{"formula": "Ta solute at the Σ3 (111)[1-10] STGB in fcc Rh", "case": "substituting for Rh on the boundary plane, one solute atom per 0.75 nm²", "xc": "r²SCAN", "remark": "this method missed its lab check", "dopant or impurity segregation energy, bulk Rh substitutional site as zero (negative if trapped) [eV]": 0.00}
{"formula": "amorphous ternary oxide containing indium and zinc in a mole ratio of 2 to 1", "case": "In atom (bonded to 5 O; 3.41 Å from the defect) at interstitial H (charge +1; as a hydroxyl; nearest metals Zn at 2.4 Å, In at 2.6 Å, In at 2.8 Å, In at 2.8 Å and In at 3.4 Å)", "xc": "r²SCAN", "remark": "not checked against measurements; a learned potential made the glass; includes a lasting rearrangement of the glass; without the cell's charged background, about 0.2 eV higher per unit of positive charge; with the core hole its sign may differ", "In 1s binding energy shift in the initial-state approximation, relative to the In mean in the pristine film [eV]": -0.39, "initial-state chemical shift of the In 1s XPS binding energy from the same atom's defect-free value [eV]": -0.12}
{"formula": "o-phase Hf0.5Zr0.5O2(100) on an amorphous SiO2 layer", "case": "O vacancy with added N (charge -1; 0.8 Å into the orthorhombic Hf0.5Zr0.5O2 from the interface; nearest its centre are N at 0.0 Å, Zr at 2.0 Å and Hf at 2.0 Å) in a stack", "xc": "PBEsol on HSE06 geometries", "remark": "atoms' shifts narrowly missed their lab check; one small model of the interface; the alloy is an ordered stand-in", "defect-induced initial-state Zr 3d CLS of a single atom at 3.1 Å from the centre of the defect [eV]": -0.15, "defect-induced initial-state O 1s CLS of a single atom at 3.1 Å from the centre of the defect [eV]": -0.22, "defect-induced initial-state Si 2p CLS of a single atom at 3.2 Å from the centre of the defect [eV]": -0.24, "defect-induced initial-state O 1s CLS of a single atom at 3.2 Å from the centre of the defect [eV]": -0.22}
{"formula": "Si(100)-(2×1):H with one H bonded to each Si of every dimer", "case": "band of the bend of CH bonded to two C (the 3rd highest in wavenumber of 9 such; 2 modes per cell) at the reacting site after the step Si-H* + SiPh(OMe)3 → Si-SiPh(OMe)2* + MeOH, cell covering 1.2 square nanometres", "xc": "r2SCAN+rVV10", "remark": "the product may have lower forms", "lowest harmonic frequency in the band [cm^-1]": 1180, "harmonic wave number of the uppermost mode in the band [cm^-1]": 1206}
{"formula": "ordered In0.5Al0.5P", "sg": "P-4m2, no. 115", "case": "substitutional K on the In site", "xc": "r²SCAN", "remark": "the spin is unsure", "number of unpaired spins in charge state +1": 1, "number of unpaired spins in charge state -1": 1, "number of unpaired spins in charge state -2": 0.0, "on-site magnetic moment of K in the +1 charge state, integrated over the PAW sphere [μ_B]": 0.02, "on-site magnetic moment of K in the -1 charge state, integrated over the PAW sphere [μ_B]": 0.04}
{"formula": "SiH2I2* → SiHI2* + H* on I-precovered Ni/Si-terminated NiSi(111) (5.2 I/nm²)", "case": "1.16 nm² of surface per periodic cell", "xc": "harmonic transition-state theory on RPBE//rev-vdW-DF2", "remark": "the layer rearranges into a higher form than its reference, and a lower one may exist", "log10(reaction probability per collision from the gas) at 300 °C, site blocking by the layer ignored": -22.1}
{"formula": "C_O-H complex near the amorphous Al2O3/bixbyite In2O3(001) interface", "case": "at a depth of 0.4 Å in amorphous Al2O3 from interface 1", "xc": "HSE", "remark": "one site in one model; includes a wider rearrangement of the stack; the defect moves or rebonds away from this site; not checked against measurements", "binding energy of H relative to a free H atom (positive if bound), charge state +4 before and after binding [eV]": 1.63}
{"formula": "amorphous ternary oxide containing indium and zinc in a mole ratio of 1 to 2", "case": "Zn atom (bonded to 5 O; to 4 O without the defect; 2.34 Å from the defect) at interstitial H (charge +1; as a hydroxyl; nearest metals Zn at 2.3 Å, Zn at 2.5 Å, In at 2.7 Å, In at 2.7 Å and In at 2.7 Å)", "xc": "LAK on r2SCAN geometries", "remark": "such values missed their lab check; a learned potential made the glass", "zinc-67 quadrupolar coupling C_Q [MHz]": -24.0}
{"formula": "sapphire (alumina)", "case": "substitutional Tc on the Al site, total magnetic moment 1 μB for q = +3 and 2 μB for q = +2", "xc": "DD-r2SCAN", "remark": "such values missed their lab check", "relaxation energy in charge state +3, from the equilibrium geometry of charge state +2 [eV]": 1.16, "electron–phonon coupling strength (Huang–Rhys factor) in charge state +3, from the geometry of charge state +2": 15, "energy of the effective phonon mode at charge +3, 1D configuration coordinate for the +3/+2 transition [meV]": 69, "relaxation energy in charge state +2, from the equilibrium geometry of charge state +3 [eV]": 1.22, "electron–phonon coupling strength (Huang–Rhys factor) in charge state +2, from the geometry of charge state +3": 15, "energy of the effective phonon mode at charge +2, 1D configuration coordinate for the +3/+2 transition [meV]": 70}
{"formula": "protonolysis reaction Ti(OH)3I(g) + H2O(g) → Ti(OH)4(g) + HI(g)", "xc": "CCSD(T)//ωB97X-D3(BJ)", "remark": "the same calculation in ωB97M-V missed its lab check on transition metals' reaction enthalpies", "ΔH_rxn at 298 K [kJ/mol]": 25.9}
{"formula": "hexagonal lanthanum oxide", "sg": "P-3m1, no. 164", "case": "F–Zr defect pair (F_{O}–Zr_{La}), charge +2, on the O site with 6 La at 2.73 Å, atom: Zr with 5 O at 2.04 to 2.17 Å, part of the defect", "xc": "r2SCAN ΔSCF", "remark": "such values missed their lab check, which had only other elements", "Zr 3d binding energy minus that of zirconium substituting for lanthanum in charge state +1 [eV]": 0.02, "Zr 3d initial-state CLS vs. Zr_La (q = +1) [eV]": -0.07, "final-state contribution to the Zr 3d core-level shift relative to Zr on the La site in charge state +1 [eV]": 0.09}
{"formula": "O3 on unpassivated Ge(111) (2×2) with adatoms and rest atoms", "case": "molecularly adsorbed at 0.60 per nm²", "xc": "r2SCAN+rVV10", "remark": "at best metastable, as a reacted form is lower in r2SCAN+rVV10; a bond of the surface opens", "shortest O-Ge bond length between adsorbate and surface [Å]": 1.87, "largest Δd(O-O) on adsorption [Å]": 0.196}